Computed values

Zn5Ag2La [Immm, orthorhombic]; DFT-r2SCAN; average volume of lanthanum atoms by Bader partitioning 23.5 Å^3; average volume of silver atoms by Bader partitioning 21.8 Å^3; average volume of zinc atoms by Bader partitioning 16.6 Å^3